Task: estimate the r2SCAN+rVV10 result for PtS2 [R-3m] (temperature: 600 K).
Answer: lattice thermal conductivity 38 W/(m K), isotopically pure lattice thermal conductivity 38 W/(m K), lattice thermal conductivity in 100 nm grains 19 W/(m K), lattice thermal diffusivity 18 mm²/s, isochoric heat capacity 2.08 MJ/(m³ K) and heat capacity weighted anharmonic linewidth percent of frequency 0.64

Q: What does r²SCAN give for TaAlBa2O6 [Fm-3m] (temperature: 300 K)?
A: The lattice thermal conductivity is 8.6 W/(m K), the isotopically pure lattice thermal conductivity is 8.6 W/(m K), the lattice thermal conductivity in 100 nm grains is 5.4 W/(m K), the lattice thermal diffusivity is 3.3 mm²/s, the isochoric heat capacity is 2.59 MJ/(m³ K) and the heat capacity weighted anharmonic linewidth percent of frequency is 1.8.

Q: What does r²SCAN give for Al2CaAs2 [R-3m] (temperature: 300 K)?
A: The lattice thermal conductivity is 14 W/(m K), the isotopically pure lattice thermal conductivity is 14 W/(m K), the lattice thermal conductivity in 100 nm grains is 8.9 W/(m K), the lattice thermal diffusivity is 8.6 mm²/s, the isochoric heat capacity is 1.62 MJ/(m³ K) and the heat capacity weighted anharmonic linewidth percent of frequency is 0.76.

Q: What does r²SCAN give for scheelite-type MoEuO4 (temperature: 600 K)?
A: The lattice thermal conductivity (a) is 1.9 W/(m K), the lattice thermal conductivity (b) is 1.9 W/(m K) and the lattice thermal conductivity (c) is 1.8 W/(m K).

Q: What does r2SCAN+U give for FeMn2BaSi2O9 [C2] (temperature: 300 K)?
A: The lattice thermal conductivity (a) is 0.97 W/(m K), the lattice thermal conductivity (b) is 1.5 W/(m K) and the lattice thermal conductivity (c) is 1.9 W/(m K).

Q: What does r2SCAN+rVV10 give for AlScSe3 [Pnma] (temperature: 300 K)?
A: The lattice thermal conductivity is 7.5 W/(m K), the isotopically pure lattice thermal conductivity is 7.7 W/(m K), the lattice thermal conductivity in 100 nm grains is 4.1 W/(m K), the lattice thermal diffusivity is 5.1 mm²/s, the isochoric heat capacity is 1.48 MJ/(m³ K) and the heat capacity weighted anharmonic linewidth percent of frequency is 0.97.

Task: estimate the r2SCAN+U result for orthorhombic FeLaO3 (temperature: 300 K).
Answer: lattice thermal conductivity (a) 4.4 W/(m K), lattice thermal conductivity (b) 4.9 W/(m K) and lattice thermal conductivity (c) 5.5 W/(m K)

Task: estimate the r2SCAN+rVV10 result for herzenbergite (SnS) (temperature: 600 K).
Answer: lattice thermal conductivity (b) 2.0 W/(m K)